Computed values

crystal & space group & system & functional & remark & work function [eV] \\
\hline
Ta2Mo3S10 & - & neutral S vacancy (site 1 of 5) in a sheet, 30-atom cell & HISS+SOC & doubtful: this k-mesh is coarse for a metal & 6.03 \\
Sc$_{2}$ZrCoCu$_{2}$Al$_{3}$ & Amm2, No. 38 & (010) slab, 11.3 Å thick film & HSE & - & 3.29 \\
AuCu$_{2}$ & I4/mmm, No. 139 & (110) slab, 8.6 Å thick film & r²SCAN & - & 4.91 \\
TiAgIn & C2/m, No. 12 & (100) slab, 14.3 Å thick film & GGA-PBEsol & - & 4.16 \\
L10 VPt & - & (101) slab, 19.8 Å thick film & GGA-PBEsol & - & 5.11 \\
WB & - & (100) film, roughly 10 Å in thickness, outermost W sites occupied by V & r²SCAN & doubtful & 3.96 \\
Mn$_{6}$Co$_{5}$Ni & Immm, No. 71 & (001) slab, 18.0 Å thick film & HISS & doubtful: the cells may be in different spin or electronic states, so their differences needn't come from the stated change & 4.12 \\
FrAgF$_{5}$ & C2/m, No. 12 & (100) slab, 13.3 Å thick film & OFR2 & - & 8.19 \\
V$_{4}$W$_{3}$Mn & P4/mmm, No. 123 & (110) slab, 6.4 Å thick film & GGA-PBEsol & - & 4.90 \\
Ca$_{2}$YAg & P4mm, No. 99 & (110) slab, 10.3 Å thick film & HSE & - & 2.95 \\
SrAuGa$_{2}$Sn & Imm2, No. 44 & (100) slab, 8.7 Å thick film & r²SCAN & - & 3.87 \\
CaCoNi$_{2}$Ga$_{4}$ & R$\bar{3}$m, No. 166 & (11$\bar{2}$0) slab, 8.0 Å thick film & HSE & - & 4.16 \\
VWFe$_{2}$ & - & (110) film, roughly 8 Å in thickness, outermost Fe sites occupied by Mn & GGA-PBEsol & doubtful & 4.91 \\
Ba$_{8}$AuIn$_{2}$ & C2/m, No. 12 & (001) slab, 15.1 Å thick film & HSE & doubtful: the cells may differ in a second way, such as a distortion that only some of them made, so their differences needn't come from the stated change & 2.13 \\
Zr$_{2}$AuAg & P4/mmm, No. 123 & (110) slab, 8.6 Å thick film & HSE & - & 3.69 \\
Au$_{4}$Sn$_{2}$Bi$_{3}$ & C2/m, No. 12 & (001) slab, 8.1 Å thick film & HSE & - & 4.31 \\
YCuBi₂ (101) surface & P4/nmm, No. 129 & 8.1 Å film & LDA & - & 4.28 \\
Y6AsSb5 & C2/m & (010) surface, 19.3 Å film & HISS & - & 4.25 \\
Co$_{2}$PtNi$_{2}$ & - & (001) film, approximately 8 Å in thickness, {110}-oriented in the parent tetragonal frame, manganese in place of the outermost cobalt & r²SCAN & - & 3.54 \\
Pt$_{4}$Pd$_{5}$Ge$_{4}$ & I4/m, No. 87 & (101) slab, 11.1 Å thick film & r²SCAN & - & 4.96 \\
VW$_{2}$Ge$_{3}$Si$_{3}$ & I4mm, No. 107 & (110) slab, 9.1 Å thick film & GAM & - & 4.11 \\
YVN$_{2}$ & P6$_{3}$/mmc, No. 194 & (11$\bar{2}$0) slab, 4.6 Å thick film & r²SCAN & - & 2.95 \\
GdRu2B2 & Fddd & (010) surface, 8.9 Å film & HSE & - & 4.03 \\
ordered Ba$_{0.75}$Ca$_{0.25}$ & P$\bar{6}$m2, No. 187 & (11$\bar{2}$0) slab, 6.3 Å thick film & vdW-DF3-opt2 & doubtful: a label or description may not fit the structure that was computed & 2.60 \\